DFT results

With PBEsol+U, we obtain for FeTiO3 (#166) (on the lattice of TiRuO3) a magnetic moment of 0.86 μ_B/atom. With HSE12, we obtain for K2BaMnV2O8 (P-3m1) (-1% biaxial strain in the (11-20) plane) a magnetic moment of 0.36 μ_B/atom. With PBEsol+U, we obtain for VMnInF6 (#149) (-1.2% uniaxial strain along [11-20]) a magnetic moment of 0.78 μ_B/atom. Calculations on PdCoIr2Si2 (#156) (-2% biaxial strain in the (0001) plane) with DFT (r2SCAN) yield a magnetic moment of 0.20 μ_B/atom. Calculations on VO2 (#63) (+2.25% biaxial strain in the (001) plane, other dimensions held) with DFT (r2SCAN) yield a magnetic moment of 0.33 μ_B/atom. Calculations on D019 Fe3Ga (P63/mmc) (-2% uniaxial strain along [0001]) with DFT (LDA) yield a magnetic moment of 1.47 μ_B/atom. With hybrid DFT (HSE06), we obtain for SnCrRbSe4 (#1) a magnetic moment of 0.43 μ_B/atom. With vdW-DF-cx, we obtain for Ni8Co2Mn (#12) a magnetic moment of 1.03 μ_B/atom. Calculations on PtCr2WC (#123) (+1% biaxial strain in the (001) plane, other dimensions held) with PBEsol+SOC yield a magnetic moment of 0.00 μ_B/atom. With MS-PBEl, we obtain for ErPtSb (P42/mmc) a magnetic moment of 0.89 μ_B/atom. Calculations on Ca3V2O6 (R-3c) with DFT (PBEsol) yield a magnetic moment of 0.27 μ_B/atom. With DFT (r2SCAN), we obtain for Co9FeTi2 (#123) (remark: doubtful) a magnetic moment of 1.18 μ_B/atom. With rev-vdW-DF2, we obtain for Ni2PtFe3 (#51) a magnetic moment of 1.59 μ_B/atom. With DFT (PBEsol), we obtain for GaFeMn14 (#38) (remark: doubtful) a magnetic moment of 0.10 μ_B/atom. With DFT (LDA), we obtain for FePt2Ag (P4/mmm) a magnetic moment of 0.85 μ_B/atom. With OFR2, we obtain for Ga2Ti2Fe (#127) (+1.5% biaxial strain in the (001) plane) a magnetic moment of 0.19 μ_B/atom. With PBEsol+U+SOC, we obtain for BaEu4Y4 (I4/mmm) a magnetic moment of 3.35 μ_B/atom. With DFT (PBEsol), we obtain for Co2Fe3Ni2 (#44) a magnetic moment of 1.73 μ_B/atom. Calculations on Al4Cu5Ru (#156) with DFT (PBEsol) yield a magnetic moment of 0.05 μ_B/atom. Calculations on MnPt7 (I4/mmm) (+1.5% uniaxial strain along [001]) with DFT (r2SCAN) yield a magnetic moment of 0.00 μ_B/atom. Calculations on Mn2KF7 (#65) with hybrid DFT (HSE06) yield a magnetic moment of 0.80 μ_B/atom. Calculations on perovskite KNiF3 (Pm-3m) (+1.5% biaxial strain in the (001) plane, other dimensions held) with TPSS yield a magnetic moment of 0.00 μ_B/atom. With DFT (r2SCAN), we obtain for NiAu2Cr (#119) (-1.2% uniaxial strain along [110]) a magnetic moment of 0.00 μ_B/atom. With OFR2, we obtain for CrFeIr2 (P2/m) (remark: doubtful) a magnetic moment of 0.36 μ_B/atom.